When H–H bond cleavage (H2* → 2 H*) on Mo(110) at a Cp precoverage of 2.3 per nm² (in-plane cell area 1.75 nm²) is calculated with optB88-vdW//rev-vdW-DF2 (remark: the same calculation in rev-vdW-DF2 missed its lab check on clean surfaces' barriers; the clean surface's value is doubtful; the clean surface's cell may differ in width), the energy of the transition state less that on the clean surface, both relative to the gas is -0.13 eV.